Calculated properties

## orthorhombic zirconium germanide (ZrGe) (Pnma), (001) surface, 8.1 Å thick layer
DFT-PBEsol results
density of states within about 0.2 eV of the Fermi level: 0.623 states/eV per atom

## triclinic CaSi2O5 (P-1), point defect In_Si (site 5 of 5), 1-in-8 replacement
SCAN+rVV10 results
remark: doubtful: it includes the strain energy of another functional's geometry
substitution energy: 7.14 eV

## GeSb2Te4 (R3m), Fe substituting for Sb (site 2 of 2), 1 in 8
r2SCAN+rVV10 results
remark: doubtful: the moment doesn't fit the electron count, so bands are partly filled on this k-mesh
computed gap between filled and empty levels: 0.000 eV

## cubic Ti-Pt-In compound Ti6PtIn (Pm-3), neutral point defect In_Ti, relative to the pure elements, supercell of 32 atoms
r2SCAN+D3(BJ)-ATM results
remark: doubtful: it includes the strain energy of another functional's geometry
formation energy: 0.45 eV